Calculated properties

Crystal, Case, Functional, Remark, Thermodynamic transition level (+2/+1) with respect to the valence band maximum of orthorhombic HfO2 [eV], Thermodynamic (+2/+1) charge-state transition level below the CB minimum of orthorhombic-phase HfO2 [eV], "ε(+2/+1) − E_VBM, a-SiO2 [eV]", Depth of the (+2/+1) defect level below the conduction band edge of amorphous SiO2 [eV]
an O vacancy near the interface of orthorhombic HfO2(100) on amorphous SiO2, "0.3 Å into the orthorhombic HfO2 from interface 2, at a site bonded to 2 Hf + 1 Si", DFT-HSE06, one site in one model; a metastable level; the defect moves or rebonds away from this site; a nearby site is lower; a lower state of another sort isn't counted; not converged with the cell's size; this method missed its lab check, 5.16, 0.88, 5.58, 1.89